Calculated properties

At the a learned potential level, amorphous Ge30Sb22Te34.6S13.4 shows a density ρ of 5.271 g/cc, an atomic number density of 32.73 atoms/nm³ and a MCN of 3.038.